Computed values

formula; space group; case; functional; remark; result
In4Al3P5As2; R3m; -; PBEsol; -; formation enthalpy -0.31 eV per atom
UFe3B2; P6/mmm; biaxially strained by +3% in the (0001) plane; r2SCAN; without LO-TO splitting; highest optical phonon frequency at Γ 662 1/cm